Computed values

| formula | space group | system | theory | remark | result |
|---|---|---|---|---|---|
| Mo₃WS₃Se₅ | P3m1 | - | GFN1-xTB (tight binding) | doubtful: it relaxed to a cell whose proportions differ from the given one's by over 8% | volume 18.8 Å³/atom |
| AlB2-type LuSi₂ | - | +1% isotropic strain within the (0001) plane | DFT-PBE | - | density of states within about 0.2 eV of the Fermi level 0.526 states/eV per atom; mean Fermi velocity 7.062 10⁵ m/s; energy relative to the unstrained cell 1.685 meV/atom; mean in-plane stress, positive in tension 1.809 GPa |
| HgCdAsI | R3m | - | DFT-PBE | - | energy of formation -0.21 eV/atom |
| Co2Ni2GeSi | P-6m2 | - | MACE-MPA-0 (machine-learned potential) | - | shear modulus (Hill average) 60.57 GPa; Young's modulus (Hill average) 165.7 GPa; elastic constant C11 309.4 GPa; elastic constant C12 221.1 GPa; elastic constant C13 117.7 GPa; elastic constant C33 349.9 GPa |
| Zr4WSi5 | R-3m | - | MACE-MPA-0 (machine-learned potential) | - | volume 18.7 Å³/atom |
| W₂GeSi₃ | C2/m | ε_[100] = +0.5%, uniaxial | RPBE | - | calculated band gap 0.00 eV |
| RuAl2 | I4/mmm | +1% uniaxial strain along [100] | SevenNet-0 (machine-learned potential) | - | energy relative to the unstrained cell 0.417 meV/atom; uniaxial stress, positive in tension 0.946 GPa |
| Ge2InSbTe5 | P3m1 | +1.5% uniaxial strain along [1-100] | rVV10 | - | energy relative to the unstrained cell 0.832 meV/atom; uniaxial stress, positive in tension 0.611 GPa |